At the r²SCAN-D4/SMD//B3LYP-D4 with no outer waters and a literature proton hydration energy level, the ionization of [Fe(NH2OH)(H2O)5]²⁺ in water to H⁺ and the conjugate base [Fe(NH2OH)(OH)(H2O)4]⁺ (ligand, in any protonation state: hydroxylamine) (remark: the same calculation in ωB97M-V/SMD missed its lab check; the method's mean absolute error on like measurements is 4.0 log units) shows a pKa (25 °C) of 5.4.
At the CCSD(T)//PBE0-D3(BJ) level, the gas-phase reaction SbMe3 + HF → SbMe2F + CH4 (remark: not checked against measurements; the barrier from the reactants' complex may be much higher) shows a one-step enthalpic barrier at 298 K, measured from the isolated reactants of 140.2 kJ mol⁻¹.
At the harmonic transition-state theory on r²SCAN+rVV10//rev-vdW-DF2 level, the reaction Ru(EtCp)2* + O* → Ru(EtCp)* + cyclo[C(CH2CH3)(O)CHCHCHCH]* on Ru(0001) (remark: the same calculation in rev-vdW-DF2 missed its lab check on barriers; the path may rise further; only an estimate, as no saddle converged) shows a log10 of the site-normalized forward rate constant in s⁻¹ at unit coverages, 200 °C of 0.9, a log10 of the site-normalized forward rate constant in s⁻¹ at unit coverages, 300 °C of 2.9, a log10 of the site-normalized forward rate constant in s⁻¹ at unit coverages, 400 °C of 4.3 and a log10(k_rev/s⁻¹) at 300 °C, per site at unit coverages of -4.0.
According to HSE06, Ni_{Si} in zinc-blende carborundum has a Ni–C nearest-neighbour bond length for charge -1 of 1.98 Å and a displacement of Ni from the lattice site in charge state -1 of 0.00 Å.
According to HSE06 on r²SCAN geometries, a Ga atom (with a share of the trapped electrons; neighbours O at 1.86, 1.91 and 1.93 Å; nearest metal In at 2.80 Å; 1.83 Å from the defect) at an O vacancy holding one H (charge -1; as H on metal; the missing O was bonded to 1 In, 1 Ga and 1 Zn; nearest metals In at 1.7 Å, Ga at 1.8 Å, Zn at 2.1 Å, Zn at 2.8 Å and Ga at 3.1 Å) in amorphous InGaZnO4 (cooled at 3 K/ps) (remark: such values missed their lab check; a learned potential made the glass; metals trap two of the electrons, and in HSE06 such forms are almost never as stable as charge +1) has a gallium-71 quadrupolar coupling C_Q of 8.9 MHz and a η_Q of 0.71.
According to DD-r²SCAN, the F_{i}–H_{i} complex in m-zirconium(IV) oxide (lowest-energy configuration for each charge state) (remark: not checked against measurements) has a charge-state transition level (1+/0) referenced to the VBM of 1.41 eV, a pressure coefficient of the (+1/0) transition level relative to the valence band maximum of 26 meV/GPa and a d(E_C − E_T)/dp, +1/0 level of -24 meV/GPa.
According to ωB97M-V//r²SCAN+rVV10, an inhibitor layer of hexafluoroacetylacetone (enol) (bound by Hhfac + OH* → C5HO2F6* + H2O) on methyl-functionalized amorphous SiO2 (model of SiOCH) with 2.8 Si-CH3/nm² and 1.4 OH/nm² (1.45 nm² periodic slab model) (remark: r2SCAN+rVV10 missed its lab check on layers' densities and losses; another form might fill its gaps; one patch of a glass that a learned potential made; the slab may have a lower form; this layer may not form) has a mean reaction energy of the molecules added between 0 and 0.7 per nm² of -0.07 eV and a mean reaction energy of the molecules added between 0.7 and 1.4 per nm² of 0.82 eV.
According to ωB97M-V/SMD//B3LYP-D4, the first transition state in the aqueous cleavage of the Si-O bond of Si(OH)2F-OSiH3 (a cluster model of SiO2) by OH⁻ (1 further explicit water, etchant at 1 mol/L, associative path; at this point: Si-O forms and H transfer) has a Si-O Wiberg bond order (bond to the leaving group) of 0.70, a net atomic charge of the silicon centre from intrinsic atomic orbitals of 1.95 e, an intrinsic atomic orbital (IAO) charge of the departing oxygen of -1.02 e and a Wiberg bond order of the Si–O bond being formed of 0.18.
At the r²SCAN+rVV10 level, SiH4 adsorbed on hydroxylated monoclinic HfO2(-111), with 2.3 terminal OH and 2.3 bridging OH per nm² (coverage 0.76 per nm², intact) (remark: not checked against measurements) shows an E_ad (negative values indicate attraction to the surface) of -0.57 eV.
At the LAK on r²SCAN geometries level, silicon (space group Fd-3m) substitutionally doped with antimony to 7.7×10²⁰ atoms/cm³ (1.56 atomic percent) (periodic neutral impurities, r2SCAN lattice of the undoped host, spin-orbit coupling neglected) (remark: the same calculation in HSE06 missed its lab check) shows a m*_e,opt of the undoped host in the RBA at matched carrier density of 0.375 m0 and an unscreened intraband plasma energy ħω_p of the dopant-free host with the Fermi level rigidly shifted to the same electron density of 1.69 eV.
At the HSE06 on r²SCAN geometries level, an H atom (neighbours In at 1.79 Å (which has 4 O), Zn at 1.92 Å (4 O); nearest O at 2.52 and 2.75 Å) at an O vacancy holding two H (charge +2; as one H on metal and a hydroxyl; the missing O was bonded to 2 In and 1 Zn; nearest metals In at 1.9 Å, Zn at 2.3 Å, In at 2.6 Å, Ga at 2.9 Å and Ga at 3.3 Å) in a-In–Ga–Zn–O with cation ratio In:Ga:Zn = 3:2:1 (remark: such values missed their lab check, which had only other elements; a learned potential made the glass) shows a C_Q(²H) of 0.067 MHz and a η_Q of 0.13.
According to RPBE//r²SCAN+rVV10, the ligand transfer F* + AlCl(CH3)2 → Cl* + AlF(CH3)2, which hands Cl to a top Zn atom (originally bonded to 5 F) on ZnF2(110) (1.65 nm² cell) (remark: not checked against measurements; the product has a lower form) has a reaction energy from the separated reactants to the separated products of 0.23 eV and a desorption energy of the gaseous reaction product of 0.16 eV.
At the harmonic transition-state theory on optB88-vdW//rev-vdW-DF2 level, the elementary step NH2* + * → NH* + H* on Ni(111) (remark: the same calculation in rev-vdW-DF2 missed its lab check on barriers) shows a decadic logarithm of the forward rate coefficient in s⁻¹ at 200 °C of 6.3, a decadic logarithm of the forward rate coefficient in s⁻¹ at 300 °C of 7.5, a decadic logarithm of the forward rate coefficient in s⁻¹ at 400 °C of 8.3 and a log10(k_rev/s⁻¹) at 300 °C, per site at unit coverages of 4.0.
According to LDA, polar o-HfO2 co-doped on the cation sublattice with Y (6.25%) and Nb (6.25%) (no applied stress, one SQS realization with cell contents Hf28Y2Nb2O64) (remark: not checked against measurements) has an orientationally averaged ε_∞ of 5.25.
At the DD-PBE0 on HSE06 geometries level, C on Si's site next to S on Si's site in diamond cubic Si (space group Fd-3m) (charge +1, spin 1/2, about C3v symmetry, nucleus: Si with 4 Si at 2.35 to 2.37 Å, 3.37 Å from the atom with the most spin, mean of 3 alike) (remark: sensitive to the k-mesh; rough, as it's sensitive to the k-mesh; the isotropic part lacks core polarization) shows a ²⁹Si Fermi contact term of -27.0 MHz and a b(²⁹Si) (A∥ = a + 2b) of -6.10 MHz.
According to ωB97M-V/SMD//B3LYP-D4, the aqueous oxidation of the Si-Si bond of Si(SiH3)(OH)2-SiH3 (a cluster model of silicon) by H2O2 with H3O⁺ (3 extra waters included explicitly, relative to the preassociated etchant at 1 M, multistep oxidation path) (remark: this method missed its lab check; in ωB97M-V/SMD it lies below a neighboring minimum, so is no barrier from that side) has a ΔG‡(TS1) vs. separated reactants (Si–O formation + H transfer, 25 °C) of 42.9 kJ mol⁻¹.
At the rev-vdW-DF2 level, CHC adsorbed on (100)-oriented, Co/Si-terminated CoSi after prior adsorption of 9.4 SiCl per nm² (periodic surface cell of 1.17 square nanometres) (remark: this method missed its lab check on clean surfaces; the layer rearranges into a higher form than its reference, and a lower one may exist) shows a formation energy relative to CH4(g) and H2(g) of 4.65 eV and an E_ads − E_ads(clean surface), positive if weaker of 1.39 eV.
According to RPBE on rescaled PBEsol geometries, a freestanding (10-10) thin film (t = 1.06 nm) of hexagonal cobalt metal (Co) (space group #194) (10 atomic layers, Co termination top and bottom, bulk-truncated d_12 = 0.71 Å) has a N(E_F) of 0.918 states/(eV atom).
According to TASK on r²SCAN geometries, InGaZnO4:Sb (R3m) at a doping concentration of 7.7×10²⁰ cm⁻³ (6.25% of In replaced) (Ga/Zn layer-ordered crystal, periodic neutral dopants, pristine r2SCAN cell, no SOC) (remark: not checked against measurements; the conduction band edge is ill-defined) has an energy shift on doping of the lowest component of the split conduction band minimum of -1.071 eV, a spectral weight of the lowest CBM-derived level of 30 %, an energy shift on doping of the second-lowest component of the split conduction band minimum of 0.355 eV and a Bloch spectral weight of the next-to-lowest level of the split CB edge of 69 %.
At the HSE06 on r²SCAN geometries level, an O atom (bonded to 4 Zn; 3.42 Å from the defect) at an O vacancy holding one H (charge +1; as H on metal; the missing O was bonded to 1 In and 3 Zn; nearest metals Zn at 1.9 Å, In at 2.1 Å, Zn at 2.3 Å, Zn at 2.8 Å and Zn at 3.2 Å) in amorphous In-Zn-O with In:Zn = 1:3 (remark: such values missed their lab check; a learned potential made the glass) shows a ¹⁷O NMR quadrupolar coupling parameter C_Q of 3.57 MHz.
At the transition-state theory on optB88-vdW//r²SCAN+rVV10 level, HfCl4 adsorbed on a full inhibitor layer of bis(dimethylamino)dimethylsilane (bound by SiMe2(NMe2)2 + H* → SiC4H12N* + C2H7N; 2.0 per nm²), less one molecule per cell, on β-Si3N4(0001) slab carrying 6.0 OH and 6.0 NH surface groups per nm² (1.50 nm² periodic slab model) (remark: not checked against measurements; the slab has a lower form; with estimated vibrations) shows a k_B T² d ln k_des/dT for molecular desorption at 250 °C of 1.74 eV, a log10 of the molecular desorption rate constant in s⁻¹ at 150 °C of -2.6, a log10 of the molecular desorption rate constant in s⁻¹ at 250 °C of 1.3 and a log10 of the molecular desorption rate constant in s⁻¹ at 350 °C of 4.0.
At the B2GP-PLYP-D3(BJ)//ωB97X-D3(BJ) level, the gas-phase dissociative ionization e⁻ + GeMe3(NHMe) → GeMe3⁺ + NHMe + 2 e⁻ (remark: not checked against measurements) shows a 0 K thermochemical threshold energy of 9.76 eV.
According to optB88-vdW//rev-vdW-DF2, the reaction CHNH2* → CHNH* + H* on Ni-terminated δ-Ni2Si(100) (axes b < a < c) (remark: the same calculation in rev-vdW-DF2 missed its lab check) has an E_TS − E_IS, with the adsorbed reactant as initial state of 0.91 eV.
According to harmonic transition-state theory on RPBE//rev-vdW-DF2, Ti(HF)N* formation from Ti(NH)F* on N/Ti-terminated TiN(100) (remark: probably too high; no saddle, and the path may rise further; a reactant or product has no intact minimum) has a decadic logarithm of the forward rate coefficient in s⁻¹ at 200 °C of -13.0, a decadic logarithm of the forward rate coefficient in s⁻¹ at 300 °C of -8.2 and a decadic logarithm of the forward rate coefficient in s⁻¹ at 400 °C of -4.8.
At the rev-vdW-DF2 level, Ir(C2H4) adsorbed on Al/Ir-terminated IrAl(110) shows a d(Ir_ads–Al_surf), shortest of 2.48 Å, a shortest bond from adsorbate Ir to surface Ir of 2.50 Å, a longest Ir-C bond length in the adsorbate of 2.12 Å, an adsorbate C–H bond length of 1.09 Å and an intramolecular C–C bond length of the adsorbed species of 1.43 Å.
At the PBEsol level, the Σ7 (111) twist grain boundary in fluorite NiSi2 (remark: not checked against measurements) shows a specific grain boundary energy of 0.806 J m-2.
According to HSE06 ΔSCF on r²SCAN geometries, S on Ge's site in diamond-cubic Ge (space group Fd-3m) (at the measured lattice, charge 0, atom: Ge with 1 S at 2.38 Å and 3 Ge at 2.45 to 2.47 Å, 2.4 Å from the defect) (remark: such values missed their lab check; one k-point can split like atoms by about 0.3 eV; r2SCAN's shift here is over 25% off that measured for like bonds) has a ΔE_B(Ge 2p) relative to the perfect crystal of 0.59 eV.
According to r²SCAN+rVV10, wurtzite GaN with Yb on 8.33% of the cation sites (stress-free, one quasi-random Ga44Yb4N48 cell, uniform polarization reversal through the layered hexagonal structure) (remark: this method missed its lab check; real films switch at far lower fields) has an ideal coercive field from the steepest point of the switching energy profile, forward of 36.0 MV/cm and an intrinsic coercive field for backward switching, from the steepest slope of the energy path of 36.0 MV/cm.
According to HSE06 (partly with r²SCAN force constants) + T-matrix and Boltzmann transport, O on P's site in zinc-blende InP (space group F-43m) (charge +1, no free-carrier scattering, 1e20 defects/cm³) (remark: the same calculation in r2SCAN missed its lab check on dopants that give free carriers; the defect's scattering is probably a little low; the change in the bonds probably reaches beyond the atoms calculated) has an avg. phonon-defect relaxation rate 1/τ_def (f = 0.5 THz) of 0.0040 ns⁻¹, an avg. phonon-defect relaxation rate 1/τ_def (f = 1 THz) of 0.17 ns⁻¹, an avg. phonon-defect relaxation rate 1/τ_def (f = 1.5 THz) of 2.5 ns⁻¹, an avg. phonon-defect relaxation rate 1/τ_def (f = 2 THz) of 17 ns⁻¹ and an avg. phonon-defect relaxation rate 1/τ_def (f = 3 THz) of 27 ns⁻¹.
According to RPBE//rev-vdW-DF2, the reaction Hf(N(CH3)2)(NH3)* → Hf(N(CH3)2)* + NH3* on Hf/N-terminated HfN(100) (remark: the program warned about an electronic state) has an E_TS − E_IS, with the adsorbed reactant as initial state of 1.03 eV.
At the scalar-relativistic LDA level, an isolated pair of neutral Xe and Ba atoms (lowest electronic state found, classical scattering by the repulsive part of the potential, by centre-of-mass energy) (remark: not checked against measurements) shows a transport cross section at 100 eV of 6.98 Å², a transport cross section at 300 eV of 4.14 Å², a transport cross section at 1000 eV of 2.20 Å² and a transport cross section at 3000 eV of 1.15 Å².
According to ωB97X-D3(BJ), gaseous SnHF⁺ (doublet, cation of: fluorohydridotin) has a harmonic frequency 1 of 3 (lowest to highest) of 422 cm^-1, a harmonic frequency 2 of 3 (lowest to highest) of 698 cm^-1 and a harmonic frequency 3 of 3 (lowest to highest) of 1447 cm^-1.